{"formula": "LiSr2AgO4", "sg": "P4/mmm", "xc": "hybrid DFT (HSE06)", "computed energy gap [eV]": 2.26}